Calculated properties

Compound & Space group & Method & Remark & Result \\
\hline
Fe₅AlSi₄ & P4/mmm & DFT-r2SCAN & - & cell volume per atom 10 Å³/atom \\
CaLaCrVO6 & Pc & r2SCAN+U & - & highest magnetic moment on any atom 2.32 Bohr magnetons; μ_0M_s 0.00 T \\
Ba₂Ti₆O₁₃ & C2/m & DFT-r2SCAN & - & highest magnetic moment on any atom 0.28 Bohr magnetons; μ_0M_s 0.00 T; energy of the lowest non-ferromagnetic order relative to the ferromagnetic state -13 meV per magnetic atom \\
In₃GaTe₄ & I-42m & r2SCAN+rVV10 & - & ΔH_f -0.4 eV/atom \\
Rb₂AsS₃ & C2/m & DFT-r2SCAN & - & ΔH_f -0.9 eV/atom \\
Cd₄MnTe₅ & I-4 & r2SCAN+rVV10 & - & cell volume per atom 34 Å³/atom \\
YTh₂Si₂ (201) surface & P4/mbm & DFT-r2SCAN & - & work function Φ 3.4 eV \\
Ga₄SnSb₂Te & I-4 & DFT-HSE06 & - & cell volume per atom 30 Å³/atom \\
PbCuF6 & P-1 & derived from the RPA on formation and cohesion (on r2SCAN's orbitals) & - & random-phase approximation (RPA) formation energy E_f normalized per F atom -2.44 eV \\
V₅Se₈ & C2/m & DFT-r2SCAN & - & highest magnetic moment on any atom 1.89 Bohr magnetons; μ_0M_s 0.40 T; magnitude of the spin polarisation P at the Fermi energy 100 %; energy of the lowest non-ferromagnetic order relative to the ferromagnetic state 14 meV per magnetic atom \\
Fe₄Co₈GaSi₃ & R-3m & DFT-r2SCAN & - & cell volume per atom 11 Å³/atom \\
Ba₃Si₂As₄ & C2/c & the Wannier-Mott model (on r2SCAN's masses and permittivity) & by the Wannier-Mott model & calculated exciton binding energy included in the optical gap 0.04 eV \\